Simulation summary

When monoclinic La4 Pt1 S1 Se2 (P2/m, monoclinic) is calculated with r2SCAN+rVV10, the Fermi-level DOS projected onto La 5d orbitals (per eV per La atom) is 0.85, the Fermi-level DOS projected onto La 4f orbitals (per eV per La atom) is 0.098, the Fermi-level DOS projected onto Pt 5d orbitals (per eV per Pt atom) is 0.092, the Fermi-level DOS projected onto Se 4p orbitals (per eV per Se atom) is 0.077 and the Fermi-level DOS projected onto S 3p orbitals (per eV per S atom) is 0.040.
When orthorhombic Pd1 Pt1 Sn4 Sr2 (Amm2, orthorhombic) is calculated with r2SCAN, the Fermi-level DOS projected onto Sr 4d orbitals (per eV per Sr atom) is 0.27, the Fermi-level DOS projected onto Pd 4d orbitals (per eV per Pd atom) is 0.16, the Fermi-level DOS projected onto Pt 5d orbitals (per eV per Pt atom) is 0.17, the Fermi-level DOS projected onto Sn 5s orbitals (per eV per Sn atom) is 0.057 and the Fermi-level DOS projected onto Sn 5p orbitals (per eV per Sn atom) is 0.31.
When orthorhombic Ir1 Pt1 Si4 Y2 (Amm2, orthorhombic) is calculated with r2SCAN, the Fermi-level DOS projected onto Y 4d orbitals (per eV per Y atom) is 0.44, the Fermi-level DOS projected onto Ir 5d orbitals (per eV per Ir atom) is 0.28, the Fermi-level DOS projected onto Pt 5d orbitals (per eV per Pt atom) is 0.16 and the Fermi-level DOS projected onto Si 3p orbitals (per eV per Si atom) is 0.21.
We ran r2SCAN on L12 Ni3Pt (Pm-3m) and found that its Fermi-level DOS projected onto Ni 3d orbitals (per eV per Ni atom) is 1.43 and its Fermi-level DOS projected onto Pt 5d orbitals (per eV per Pt atom) is 0.48.
When CdBi2 (I4122) is calculated with r2SCAN+rVV10, the Fermi-level DOS projected onto Cd 4d orbitals (per eV per Cd atom) is 0.003, the Fermi-level DOS projected onto Bi 6s orbitals (per eV per Bi atom) is 0.004 and the Fermi-level DOS projected onto Bi 6p orbitals (per eV per Bi atom) is 0.097.
We ran r2SCAN+rVV10 on orthorhombic As3 Ba3 Sn1 (Pnma, orthorhombic) and found that its Fermi-level DOS projected onto Ba 5d orbitals (per eV per Ba atom) is 0.039, its Fermi-level DOS projected onto Sn 5s orbitals (per eV per Sn atom) is 0.081, its Fermi-level DOS projected onto Sn 5p orbitals (per eV per Sn atom) is 0.072, its Fermi-level DOS projected onto As 4s orbitals (per eV per As atom) is 0.008 and its Fermi-level DOS projected onto As 4p orbitals (per eV per As atom) is 0.052.
We ran r2SCAN on CuIn3 (Pnma) and found that its Fermi-level DOS projected onto Cu 3d orbitals (per eV per Cu atom) is 0.086, its Fermi-level DOS projected onto In 5s orbitals (per eV per In atom) is 0.13 and its Fermi-level DOS projected onto In 5p orbitals (per eV per In atom) is 0.27.
We ran r2SCAN on AlSn4 (P2/c) and found that its Fermi-level DOS projected onto Al 3p orbitals (per eV per Al atom) is 0.18, its Fermi-level DOS projected onto Sn 5s orbitals (per eV per Sn atom) is 0.082 and its Fermi-level DOS projected onto Sn 5p orbitals (per eV per Sn atom) is 0.41.
When monoclinic C2 Co17 Sc2 (C2/m, monoclinic) is calculated with r2SCAN, the Fermi-level DOS projected onto Sc 3d orbitals (per eV per Sc atom) is 0.55, the Fermi-level DOS projected onto Co 3d orbitals (per eV per Co atom) is 0.86 and the Fermi-level DOS projected onto C 2p orbitals (per eV per C atom) is 0.26.
When tetragonal Ir4 La2 Sb3 Sc1 (P-4m2, tetragonal) is calculated with r2SCAN, the Fermi-level DOS projected onto La 5d orbitals (per eV per La atom) is 0.72, the Fermi-level DOS projected onto La 4f orbitals (per eV per La atom) is 0.11, the Fermi-level DOS projected onto Sc 3d orbitals (per eV per Sc atom) is 0.75, the Fermi-level DOS projected onto Ir 5d orbitals (per eV per Ir atom) is 0.33, the Fermi-level DOS projected onto Sb 5s orbitals (per eV per Sb atom) is 0.027 and the Fermi-level DOS projected onto Sb 5p orbitals (per eV per Sb atom) is 0.26.
When monoclinic As1 Cu2 Pd2 (C2/c, monoclinic) is calculated with r2SCAN, the Fermi-level DOS projected onto Pd 4d orbitals (per eV per Pd atom) is 0.27, the Fermi-level DOS projected onto Cu 3d orbitals (per eV per Cu atom) is 0.12, the Fermi-level DOS projected onto As 4s orbitals (per eV per As atom) is 0.059 and the Fermi-level DOS projected onto As 4p orbitals (per eV per As atom) is 0.48.
When tetragonal Fe4 Ge2 Yb1 (P4_2/mnm, tetragonal) is calculated with r2SCAN, the Fermi-level DOS projected onto Yb 5d orbitals (per eV per Yb atom) is 0.38, the Fermi-level DOS projected onto Yb 4f orbitals (per eV per Yb atom) is 1.52, the Fermi-level DOS projected onto Fe 3d orbitals (per eV per Fe atom) is 0.55, the Fermi-level DOS projected onto Ge 4s orbitals (per eV per Ge atom) is 0.024 and the Fermi-level DOS projected onto Ge 4p orbitals (per eV per Ge atom) is 0.27.
When orthorhombic Ag4 In4 Sr3 (Immm, orthorhombic) is calculated with r2SCAN, the Fermi-level DOS projected onto Sr 4d orbitals (per eV per Sr atom) is 0.63, the Fermi-level DOS projected onto Ag 4d orbitals (per eV per Ag atom) is 0.057, the Fermi-level DOS projected onto In 5s orbitals (per eV per In atom) is 0.055 and the Fermi-level DOS projected onto In 5p orbitals (per eV per In atom) is 0.84.
When YRhAg2 (P4/mmm) is calculated with r2SCAN, the Fermi-level DOS projected onto Y 4d orbitals (per eV per Y atom) is 0.21, the Fermi-level DOS projected onto Rh 4d orbitals (per eV per Rh atom) is 0.16 and the Fermi-level DOS projected onto Ag 4d orbitals (per eV per Ag atom) is 0.044.
When tetragonal Mn1 Pt2 (I4_1/amd, tetragonal) is calculated with r2SCAN, the Fermi-level DOS projected onto Mn 3d orbitals (per eV per Mn atom) is 0.13 and the Fermi-level DOS projected onto Pt 5d orbitals (per eV per Pt atom) is 0.37.
We ran r2SCAN on trigonal Pd2 Sb1 Te3 (P-3m1, trigonal) and found that its Fermi-level DOS projected onto Pd 4d orbitals (per eV per Pd atom) is 0.28, its Fermi-level DOS projected onto Sb 5s orbitals (per eV per Sb atom) is 0.045, its Fermi-level DOS projected onto Sb 5p orbitals (per eV per Sb atom) is 0.66, its Fermi-level DOS projected onto Te 5s orbitals (per eV per Te atom) is 0.034 and its Fermi-level DOS projected onto Te 5p orbitals (per eV per Te atom) is 0.46.
We ran r2SCAN on orthorhombic Ag1 Mn1 S4 Ta1 (Imma, orthorhombic) and found that its Fermi-level DOS projected onto Ag 4d orbitals (per eV per Ag atom) is 0.060, its Fermi-level DOS projected onto Mn 3d orbitals (per eV per Mn atom) is 0.25, its Fermi-level DOS projected onto Ta 5d orbitals (per eV per Ta atom) is 0.51 and its Fermi-level DOS projected onto S 3p orbitals (per eV per S atom) is 0.17.
We ran r2SCAN on tetragonal Bi2 C1 Ti4 (I4/mmm, tetragonal) and found that its Fermi-level DOS projected onto Ti 3d orbitals (per eV per Ti atom) is 0.71, its Fermi-level DOS projected onto C 2p orbitals (per eV per C atom) is 0.082, its Fermi-level DOS projected onto Bi 6s orbitals (per eV per Bi atom) is 0.008 and its Fermi-level DOS projected onto Bi 6p orbitals (per eV per Bi atom) is 0.15.
We ran r2SCAN on orthorhombic Hf6 Mn1 Ru5 (Immm, orthorhombic) and found that its Fermi-level DOS projected onto Hf 5d orbitals (per eV per Hf atom) is 0.15, its Fermi-level DOS projected onto Mn 3d orbitals (per eV per Mn atom) is 0.25 and its Fermi-level DOS projected onto Ru 4d orbitals (per eV per Ru atom) is 0.12.
When monoclinic Fe1 Li4 O6 Pt1 (C2, monoclinic) is calculated with r2SCAN+U, the Fermi-level DOS projected onto Fe 3d orbitals (per eV per Fe atom) is 0.52, the Fermi-level DOS projected onto Pt 5d orbitals (per eV per Pt atom) is 1.01 and the Fermi-level DOS projected onto O 2p orbitals (per eV per O atom) is 0.54.
When Mn2Pd3Au4 (C2/m) is calculated with r2SCAN, the Fermi-level DOS projected onto Mn 3d orbitals (per eV per Mn atom) is 0.17, the Fermi-level DOS projected onto Pd 4d orbitals (per eV per Pd atom) is 0.21 and the Fermi-level DOS projected onto Au 5d orbitals (per eV per Au atom) is 0.072.
When orthorhombic Ru1 S4 Ta1 (Amm2, orthorhombic) is calculated with r2SCAN+rVV10, the Fermi-level DOS projected onto Ru 4d orbitals (per eV per Ru atom) is 0.94, the Fermi-level DOS projected onto Ta 5d orbitals (per eV per Ta atom) is 0.086 and the Fermi-level DOS projected onto S 3p orbitals (per eV per S atom) is 0.20.
We ran r2SCAN on rhombohedral Al8 La3 Ti1 (R3m, rhombohedral) and found that its Fermi-level DOS projected onto La 5d orbitals (per eV per La atom) is 0.65, its Fermi-level DOS projected onto La 4f orbitals (per eV per La atom) is 0.084, its Fermi-level DOS projected onto Ti 3d orbitals (per eV per Ti atom) is 0.93 and its Fermi-level DOS projected onto Al 3p orbitals (per eV per Al atom) is 0.27.
When monoclinic Ba2 In3 Rh2 (C2/m, monoclinic) is calculated with r2SCAN, the Fermi-level DOS projected onto Ba 5d orbitals (per eV per Ba atom) is 0.36, the Fermi-level DOS projected onto Rh 4d orbitals (per eV per Rh atom) is 0.35, the Fermi-level DOS projected onto In 5s orbitals (per eV per In atom) is 0.037 and the Fermi-level DOS projected onto In 5p orbitals (per eV per In atom) is 0.37.